## Al-site-doped AlSb (F-43m) with 5.4×10²⁰ Ge atoms per cm³ (3.12% of that sublattice), periodic array of neutral dopants, at the undoped r2SCAN+rVV10 lattice, no spin-orbit coupling
LAK on r²SCAN geometries results
remark: not checked against measurements
calculated mean energy of the minority-spin impurity band in the gap (above the valence band edge): 1.50 eV
calculated bottom of the minority-spin impurity band in the gap (above the valence band edge): 1.14 eV
calculated top of the minority-spin impurity band in the gap (above the valence band edge): 1.62 eV
filling of the minority-spin impurity band in the gap: 5 %
share on Ge of the minority-spin impurity band in the gap: 20 %
share on Ge's neighbors of the minority-spin impurity band in the gap: 47 %

## As-site-doped AlAs (F-43m) with 3.4×10²⁰ Ge atoms per cm³ (1.56% of that sublattice), periodic array of neutral dopants, at the undoped r2SCAN lattice, no spin-orbit coupling
TASK on r²SCAN geometries results
remark: not checked against measurements; its carriers are neither clearly free nor bound; the valence band edge is ill-defined
calculated mean energy of the minority-spin impurity band in the gap (above the valence band edge): 0.13 eV
calculated bottom of the minority-spin impurity band in the gap (above the valence band edge): 0.10 eV
calculated top of the minority-spin impurity band in the gap (above the valence band edge): 0.20 eV
filling of the minority-spin impurity band in the gap: 56 %
share on Ge of the minority-spin impurity band in the gap: 21 %
share on Ge's neighbors of the minority-spin impurity band in the gap: 10 %